Measurements on MgO (Fm-3m) find a band gap of 7.83 eV. GGA-PBEsol gives wurtzite MgO [P63mc] a theoretical lowest direct band-gap energy E_dir of 3.311 eV.
PBE0@PBE gives Ga4 Se3 Te1 [P3m1, No. 156] a theoretical lowest direct band-gap energy E_dir of 1.863 eV.
HSE06@PBE predicts that a sheet of Hf2ZrS2Se4 (+1.5% uniaxial strain in its plane, at right angles to a shortest lattice vector) has a theoretical lowest direct band-gap energy E_dir of 2.417 eV.
PBE0@PBE gives Al2 Ga1 In1 O6 [Cm, No. 8] ((010) biaxial strain, ε = +1.5%) a theoretical lowest direct band-gap energy E_dir of 5.165 eV.
HSE06+D3(BJ) predicts that a free-standing 2D crystal of Ga1 In1 Se2 (biaxially strained in plane by +0.75%) has a theoretical lowest direct band-gap energy E_dir of 2.507 eV.
GW (G0W0@LDA) predicts that cubic PbTiO₃ (Pmmm initial structure) has a theoretical lowest direct band-gap energy E_dir of 2.823 eV.
GFN1-xTB (tight binding) predicts that C5 Si4 Sn1 [R3m, No. 160] (+1.5% (10-10) biaxial strain, out-of-plane dimension fixed) has a theoretical lowest direct band-gap energy E_dir of 2.525 eV.
PBE0 predicts that Hf1 O6 Si2 [C222, No. 21] ((100) biaxial strain, ε = -2.4%) has a theoretical lowest direct band-gap energy E_dir of 7.591 eV.